Calculated properties

When MoAgZn$_{8}$ (space group P$\bar{3}$m1, No. 164) is calculated with r2SCAN, the magnetization M is 0.00 μB/atom. When Nb$_{3}$AsSe$_{3}$ (space group P6$_{3}$/m, No. 176) is calculated with r2SCAN, the magnetization M is 0.00 μB/atom. When Pd$_{4}$Be$_{3}$Al (space group Im$\bar{3}$m, No. 229) is calculated with r2SCAN, the magnetization M is 0.00 μB/atom. When Ca$_{2}$(CN$_{2}$)F$_{2}$ (space group P2$_{1}$/m, No. 11) is calculated with HSE06, the magnetization M is 0.00 μB/atom. When AgTa(BO$_{3}$)$_{2}$ (space group R$\bar{3}$, No. 148) is calculated with r2SCAN, the magnetization M is 0.00 μB/atom. When LuMgPdPt (space group F$\bar{4}$3m, No. 216) is calculated with r2SCAN, the magnetization M is 0.00 μB/atom. We ran PBEsol on La$_{2}$C$_{2}$Te (space group P3$_{1}$21, No. 152) and found that its magnetization M is 0.00 μB/atom. When SrGa$_{2}$Br$_{6}$ (space group Pnma, No. 62) is calculated with r2SCAN, the magnetization M is 0.00 μB/atom. When Nb$_{3}$AsI$_{6}$ (space group P$\bar{6}$, No. 174) is calculated with r2SCAN+rVV10, the magnetization M is 0.00 μB/atom. When LiY2AgS4 (space group P2/m) is calculated with r2SCAN, the magnetization M is 0.00 μB/atom. We ran r2SCAN+rVV10 on Li2BiAuSe3 (space group Cc) and found that its magnetization M is 0.00 μB/atom. When NaBaLaCl$_{6}$ (space group P3, No. 143) is calculated with r2SCAN+rVV10, the magnetization M is 0.00 μB/atom. When Au$_{2}$TlP$_{2}$ (space group Cmcm, No. 63) is calculated with r2SCAN+rVV10, the magnetization M is 0.00 μB/atom. We ran r2SCAN on NaThS2 (space group R-3m) and found that its magnetization M is 0.00 μB/atom. When RbLu2F7 (space group Cmmm) is calculated with r2SCAN, the magnetization M is 0.00 μB/atom. We ran r2SCAN on Li$_{2}$CO$_{3}$ (space group Cmc2$_{1}$, No. 36) and found that its magnetization M is 0.00 μB/atom. When CaZn(SCN)$_{4}$ (space group P1, No. 1) is calculated with r2SCAN, the magnetization M is 0.00 μB/atom. We ran r2SCAN on CoBe$_{3}$ (space group I4/mmm, No. 139) and found that its magnetization M is 0.00 μB/atom. We ran r2SCAN on PaRhP (space group P$\bar{6}$m2, No. 187) and found that its magnetization M is 0.00 μB/atom. When CsKTa2S6 (space group P1) is calculated with r2SCAN, the magnetization M is 0.00 μB/atom. When CuGa$_{2}$S$_{3}$Br (space group Cm, No. 8) is calculated with r2SCAN, the magnetization M is 0.00 μB/atom. When Hf$_{2}$Zr$_{3}$NiBi$_{3}$ (space group P6$_{3}$/mcm, No. 193) is calculated with r2SCAN, the magnetization M is 0.00 μB/atom. We ran r2SCAN on LuAlO$_{3}$ (space group R3c, No. 161) and found that its magnetization M is 0.00 μB/atom. When YBi$_{2}$S$_{4}$Br (space group C2/m, No. 12) is calculated with r2SCAN+rVV10, the magnetization M is 0.00 μB/atom.